First-principles data

DFT (r2SCAN) run on Pd₅Bi₃ (Cmcm) finished: hyperbolic bandwidth = 0.00 eV, average interband dielectric loss factor ε″ over the 800–2500 nm band = 54
r²SCAN+rVV10 run on Ca₂SeAt₂ (R3̄m) finished: average QTAIM charge of Ca = 1.49 e, average QTAIM charge of Se = -1.53 e, average QTAIM charge of At = -0.73 e